{"formula": "gas-phase reaction Zr(OtBu)4 + H2S → Zr(OtBu)3(SH) + tBuOH", "xc": "ωB97M-V//PBE0-D3(BJ)", "remark": "not checked against measurements", "Gibbs free energy change of the reaction at 500 K and 1 bar [kJ mol⁻¹]": 30, "Gibbs free energy change of the reaction at 700 K and 1 bar [kJ mol⁻¹]": 24}
{"formula": "gas-phase reaction Li(iPr-amd) + H2O → Li(OH) + HiPr-amd", "case": "iPr-amd: N,N'-diisopropylacetamidinato", "xc": "ωB97M-V//PBE0-D3(BJ)", "remark": "not checked against measurements", "Gibbs free energy change of the reaction at 500 K and 1 bar [kJ mol⁻¹]": 24, "Gibbs free energy change of the reaction at 700 K and 1 bar [kJ mol⁻¹]": 20}